Computed values

[r²SCAN+rVV10] La5GaSe8 (I-4): Se 4p electron count per atom (filled states) = 4.6, centre of gravity of the occupied Se 4p states with respect to the top of the valence band = -2.45 eV
[r²SCAN+U] CuPtF6 (Cc): Cu 3d electron count per atom (filled states) = 9.1, centre of gravity of the occupied Cu 3d states with respect to the top of the valence band = -3.47 eV, Pt 5d electron count per atom (filled states) = 7.4, centre of gravity of the occupied Pt 5d states with respect to the top of the valence band = -3.22 eV, F 2p electron count per atom (filled states) = 5.6, centre of gravity of the occupied F 2p states with respect to the top of the valence band = -3.70 eV
[r²SCAN+rVV10] K2CdBiH (P21/m): K 3p electron count per atom (filled states) = 6.0, centre of gravity of the occupied K 3p states with respect to the top of the valence band = -14.92 eV, Cd 4d electron count per atom (filled states) = 10, centre of gravity of the occupied Cd 4d states with respect to the top of the valence band = -8.68 eV, Bi 6s electron count per atom (filled states) = 1.8, centre of gravity of the occupied Bi 6s states with respect to the top of the valence band = -10.09 eV
[r²SCAN] SrCuF5 (C2/c): Cu 3d electron count per atom (filled states) = 8.6, centre of gravity of the occupied Cu 3d states with respect to the top of the valence band = -3.38 eV, F 2p electron count per atom (filled states) = 5.7, centre of gravity of the occupied F 2p states with respect to the top of the valence band = -1.89 eV